Calculated properties

- TiICl2 in P-1, #2: Boltzmann equation in r2SCAN+U+rVV10 (remark: without scattering by spins) minimum over directions of the lattice thermal conductivity κ_l at 300 K from Boltzmann transport using r2SCAN with a Hubbard U correction 0.58 W/m·K, lattice thermal conductivity anisotropy κ_max/κ_min at 300 K (r2SCAN+U, BTE) 5.30, average lattice thermal conductivity at 300 K (dispersion-corrected r2SCAN+U) 2.01 W/m·K